compound; symmetry; case; method; remark; result
In3GaAl2P6; C222; -; HSE06; -; computed direct band gap 2.283 eV
PbCd2SeTe2; P3m1; at 0.5 GPa; SCAN+rVV10; -; hole conductivity effective mass (directional harmonic mean) 0.322 m₀
Nb₂WTiO₈; Cmmm, orthorhombic; -; SevenNet-0 (machine-learned potential); -; bulk elastic modulus 179 GPa
CTe₂; P4₂/mnm, tetragonal; -; vdW-DF-cx; -; hole conductivity effective mass (directional harmonic mean) 0.405 m₀
PbHg₃S₂Se₂; Pmm2, orthorhombic; Amm2 order; HSE06; -; computed VBM–CBM gap 1.14 eV
ordered MgS₀.₂₅Se₀.₅Te₀.₂₅; Pmm2, orthorhombic; at 2 GPa; r2SCAN; -; "unit cell dimension a 4.192 angstrom; cell length b 8.442 angstrom; c-axis lattice parameter 5.847 angstrom; mass per unit volume 3.329 g/cm³; mean nearest-neighbour (NN) spacing 2.512 angstrom"
MnPdO4; C2/m; -; r2SCAN+D3(BJ); -; atomic volume 11.0 Å^3/atom
Sn3SSe3Te2; P3m1; P3m1 order with 25% unlike pairs; HSE06+D3(BJ); -; near-Fermi-level density of states (DOS, window half-width ≈ 0.4 eV) 0.147 states/eV per atom
C₁₂H₁₆Cl₂AuN₄O₈; P1̄, triclinic; -; r2SCAN; -; computed VBM–CBM gap 0.00 eV
36H-SiC; -; -2.25% biaxial strain in the (0001) plane; r2SCAN+D3(BJ); -; "elastic strain energy 21.59 meV/atom; mean in-plane normal stress in the tension-positive convention -15.71 GPa"
ordered AgCNTe₀.₇₅S₀.₂₅; Pm, monoclinic; +4.5% biaxial strain in the (001) plane; GW (G0W0@HSE06); -; computed VBM–CBM gap 3.31 eV
InGaSe₃; R3m, rhombohedral; -; r2SCAN+D3(BJ); -; "mass per unit volume 5.960 g/cm³; mean nearest-neighbour (NN) spacing 2.616 angstrom; unit cell dimension a 3.830 angstrom; c-axis lattice parameter 27.73 angstrom; average Se-site bond length (first coordination sphere) 2.713 angstrom"
Co3Pt2PdNi2; Pmmm; -1.2% uniaxial strain along [001]; rSCAN; -; magnetic moment per atom 1.10 μB per atom
ordered AlTe₀.₅Se₀.₅; P6̄m2, hexagonal; -; PBEsol+D3(BJ); doubtful: it includes the strain energy of another functional's geometry; formation energy -0.37 eV/atom
ordered Sr₀.₅Ca₀.₅IrO₃; C2/m, monoclinic; -; PBEsol; doubtful; atomic volume 11.6 Å^3/atom
Rb₅AgO₂S; P4/mmm, tetragonal; -; PBEsol; -; formation energy -0.96 eV/atom